1. Cu₁₆MgCd₇O₃₂ (I4̄): r2SCAN+U calculated V(dE_g/dV) -0.58 eV, pressure coefficient of the energy gap (dE_g/dp) 4.0 meV per GPa
2. Ca₂Ge₇O₁₆ (P4̄b2): DFT (r2SCAN) calculated V(dE_g/dV) -6.83 eV, pressure coefficient of the energy gap (dE_g/dp) 55.1 meV per GPa, calculated change in the minimum direct gap per unit volumetric strain -6.62 eV
3. monocalcium aluminate (Cmcm): DFT (r2SCAN) calculated V(dE_g/dV) -8.66 eV, pressure coefficient of the energy gap (dE_g/dp) 43.6 meV per GPa, calculated change in the minimum direct gap per unit volumetric strain -8.66 eV
4. ZrSnO₄ (Cmmm): DFT (r2SCAN) calculated V(dE_g/dV) -6.60 eV, pressure coefficient of the energy gap (dE_g/dp) 32.1 meV per GPa, calculated change in the minimum direct gap per unit volumetric strain -6.60 eV
5. cubic iron diselenide: DFT (r2SCAN) calculated V(dE_g/dV) 2.38 eV, pressure coefficient of the energy gap (dE_g/dp) -19.2 meV per GPa, calculated change in the minimum direct gap per unit volumetric strain 2.23 eV
6. BaMg₆O(PO₄)₄ (R3̄m): DFT (r2SCAN) calculated V(dE_g/dV) -4.98 eV, pressure coefficient of the energy gap (dE_g/dp) 39.0 meV per GPa, calculated change in the minimum direct gap per unit volumetric strain -5.05 eV